Simulation summary

Q: What does ωB97M(2) with measured sublimation enthalpies give for the reaction Ir(MeCp)(chd)(g) + 12 HCOOH(g) → Ir(s) + 24 CO(g) + 39/2 H2(g) (chd: 1,3-cyclohexadiene) (remark: the same calculation in ωB97M-V missed its lab check)?
A: The change in enthalpy on reaction, ΔH, at 298 K is 18.45 eV.

Q: What does CCSD(T) with measured sublimation enthalpies give for the reaction MoCl4(g) + 2 H2O(g) → Mo(s) + O2(g) + 4 HCl(g)?
A: The change in enthalpy on reaction, ΔH, at 298 K is 4.46 eV.